Formula	Space group	Case	Functional	Result
TaMoS2Te2	P-6m2	-0.8% uniaxial strain along [0001]	rev-vdW-DF2	lattice parameter a 3.321 Å; cell length c 13.45 Å; density 7.709 g/cm^3; average nearest-neighbor distance 2.627 Å; minimum distance from Te to its nearest neighbors 2.808 Å; maximum first-shell bond length around tellurium 2.808 Å
Janus SnSSe	-	-0.5% biaxial strain parallel to (0001)	PBE+D3(BJ)	lattice parameter a 3.735 Å; cell length c 5.938 Å; density 5.318 g/cm^3; average nearest-neighbor distance 2.638 Å; minimum distance from Sn to its nearest neighbors 2.609 Å; maximum first-shell bond length around tin 2.695 Å